DFT results

optB88-vdW//r2SCAN+rVV10 run on clean (001) surface of C54-TiSi2, reaction Ru(tmm)(CO)3 → Ru(CO)3* + tmm* (Ru(tmm)(CO)3 = tricarbonyl(trimethylenemethane)ruthenium) at a full inhibitor layer of butanethiol (bound by BuSH → C4H9S* + H*; 5.1 per nm²), 1.57 nm² surface unit cell (remark: not checked against measurements; a surface atom is drawn up, over an unknown barrier; from a constrained structure, not a true saddle; its electronic state is in doubt; other bonds change too; the slab has a lower form) finished: transition-state energy (relative to the separated reactants) = 2.86 eV, activation barrier (from the adsorbed state) = 3.42 eV, shift of the transition-state energy by the inhibitor (inhibited less uninhibited surface, each at its best site) = 5.29 eV
optB88-vdW//r2SCAN+rVV10 run on amorphous SiO2 with 4.1 OH/nm², reaction O-[C3H9Si]* + Hf(NO3)4 → O-Hf(NO3)3* + [C3H9Si]NO3 at a full inhibitor layer of (dimethylamino)trimethylsilane (bound by SiMe3(NMe2) + H* → SiC3H9* + C2H7N; 2.8 per nm²), less one molecule per cell,, 1.45 nm² surface unit cell (remark: not checked against measurements; one patch of a glass that a learned potential made; the slab has a lower form) finished: transition-state energy (relative to the separated reactants) = 0.80 eV, activation barrier (from the adsorbed state) = 1.95 eV, reaction energy (from the separated reactants to the adsorbed products) = -0.60 eV, reaction energy (from the separated reactants to the separated products) = -0.09 eV
optB88-vdW//r2SCAN+rVV10 run on bare Cu(111), reaction [C3H7Cl2Si]* + HfCp(NMe2)3 → NMe2* + [C3H7Cl2Si]Hf(C5H5)(NMe2)2* (HfCp(NMe2)3 = (cyclopentadienyl)tris(dimethylamido)hafnium) at a full inhibitor layer of trichloro(propyl)silane (bound by Si(nPr)Cl3 → SiC3H7Cl2* + Cl*; 2.0 per nm²), 1.48 nm² cell (remark: not checked against measurements; an unconfirmed saddle) finished: transition-state energy (relative to the separated reactants) = 0.49 eV, activation barrier (from the adsorbed state) = 1.54 eV
optB88-vdW//r2SCAN+rVV10 run on clean W(110), reaction [C4H7O]* + Mo(NtBu)2(NMe2)2 → NMe2* + [C4H7O]Mo(NtBu)2(NMe2)* (Mo(NtBu)2(NMe2)2 = bis(tert-butylimido)bis(dimethylamido)molybdenum) at a full inhibitor layer of butanal (bound by butanal → C4H7O* + ½ H2; 4.0 per nm²), less one molecule per cell,, 1.48 nm² surface unit cell (remark: not checked against measurements; an unconfirmed saddle; its electronic state is in doubt) finished: transition-state energy (relative to the separated reactants) = 0.95 eV, activation barrier (from the adsorbed state) = 2.22 eV
r2SCAN+rVV10 run on carbon-bridged OSG (SiCOH) with bridging CH2:O = 1:3 (model Si32C16O48H32), reaction Si-C + HCl → Si-Cl + H-C of one molecule with one Si-C bond, at a typical Si–C linkage of 1.85 Å, target Si bonded to 2 O and 2 C, leaving C to 2 H and 2 Si, with Si–C–X angles of 110°, 110° and 111° (remark: barely checked against measurements; the glass is a bond-switching model; probably about 0.2 eV too low, to judge by coupled cluster on molecules) finished: transition-state energy (relative to the free gas and the empty glass) = 1.53 eV, activation barrier (from the molecule's lowest state beside the bond) = 2.05 eV
optB88-vdW//r2SCAN+rVV10 run on bare TiN(100), reaction [C2H5S]* + Ru(tmm)(CO)3 → [C2H5S]Ru(tmm)(CO)2* + CO (Ru(tmm)(CO)3 = tricarbonyl(trimethylenemethane)ruthenium) at a full inhibitor layer of ethanethiol (bound by EtSH → C2H5S* + ½ H2; 5.0 per nm²), less one molecule per cell,, 1.78 nm² cell (remark: not checked against measurements; an unconfirmed saddle) finished: transition-state energy (relative to the separated reactants) = 0.50 eV, activation barrier (from the adsorbed state) = 1.66 eV
optB88-vdW//r2SCAN+rVV10 run on amorphous WO3, OH coverage 4.1 nm⁻² (native WOx model), reaction [C4H9S]* + MoO2Cl2 → Cl* + [C4H9S]MoO2Cl at a full inhibitor layer of butanethiol (bound by BuSH + OH* → C4H9S* + H2O; 4.1 per nm²), 1.46 nm² surface unit cell (remark: not checked against measurements; from a constrained structure, not a true saddle; one patch of a glass that a learned potential made) finished: transition-state energy (relative to the separated reactants) = 0.71 eV, activation barrier (from the adsorbed state) = 1.58 eV
rev-vdW-DF2//r2SCAN+rVV10 run on bare Ru(0001), reaction Ru(cymene)(chd) → Ru(cymene)* + chd* (Ru(cymene)(chd) = (1,3-cyclohexadiene)(p-cymene)ruthenium) at a full inhibitor layer of bis(dimethylamino)dimethylsilane (bound by SiMe2(NMe2)2 → SiC6H17N2* + ½ H2; 1.9 per nm²), 1.57 nm² cell (remark: not checked against measurements; the inhibitors move aside, over an unknown barrier; the top may be a constrained point on the way into the layer) finished: transition-state energy (relative to the separated reactants) = 4.10 eV, shift of the transition-state energy by the inhibitor (inhibited less uninhibited surface, each at its best site) = 6.31 eV
HSE06-D3(BJ)//r2SCAN+rVV10 run on amorphous HfO2 with 6.7 OH/nm², reaction O-[C5H13O2Si]* + Hf(NEtMe)4 → O-Hf(NEtMe)3* + [C5H13O2Si]NEtMe* (Hf(NEtMe)4 = tetrakis(ethylmethylamido)hafnium) at a full inhibitor layer of trimethoxy(propyl)silane (bound by Si(nPr)(OMe)3 + H* → SiC5H13O2* + CH4O; 2.5 per nm²), less one molecule per cell,, 1.19 nm² surface unit cell (remark: not checked against measurements; an unconfirmed saddle; one patch of a glass that a learned potential made) finished: transition-state energy (relative to the separated reactants) = 0.83 eV
r2SCAN+rVV10 run on borophosphosilicate glass with a 3:2:14 molar ratio of boron to phosphorus to silicon (model composition Si28B6P4O75), reaction B-O + HCl → B-Cl + H-O of one molecule with one B-O bond, one representative bond, r = 1.36 Å, attacked atom B (neighbors O ×3), leaving atom O (neighbors B ×1, Si ×1, bond angle 137°) (remark: barely checked against measurements; the glass is a bond-switching model; probably about 0.2 eV too low, to judge by coupled cluster on molecules; the attacked bond doesn't fully break) finished: transition-state energy (relative to the free gas and the empty glass) = 1.16 eV, activation barrier (from the molecule's lowest state beside the bond) = 1.29 eV
r2SCAN+rVV10 run on amorphous Si3N4 with 4.3 NH2 and 4.3 NH per nm², reaction N-H* + HfCp2Cl2 → N-Hf(C5H5)2Cl* + HCl (HfCp2Cl2 = dichlorobis(cyclopentadienyl)hafnium) at a full inhibitor layer of acetylacetone (enol) (bound by Hacac + NH2* → C5H7O2* + NH3; 3.4 per nm²), 1.16 nm² cell (remark: not checked against measurements; from a constrained structure, not a true saddle; its edge-sharing tetrahedra may be unusually reactive; one patch of a glass that a learned potential made; the slab has a lower form) finished: transition-state energy (relative to the separated reactants) = 8.27 eV, activation barrier (from the adsorbed state) = 9.00 eV, shift of the transition-state energy by the inhibitor (inhibited less uninhibited surface, each at its best site) = 8.28 eV
rev-vdW-DF2//r2SCAN+rVV10 run on amorphous MoO3 with 4.1 OH per nm² (a model of molybdenum's native oxide), reaction [C6H6N]* + MoO2Cl2 → Cl* + [C6H6N]MoO2Cl at a full inhibitor layer of aniline (bound by aniline + OH* → C6H6N* + H2O; 2.7 per nm²), 1.46 nm² cell (remark: not checked against measurements; an unconfirmed saddle; one patch of a glass that a learned potential made) finished: transition-state energy (relative to the separated reactants) = 0.47 eV, activation barrier (from the adsorbed state) = 1.14 eV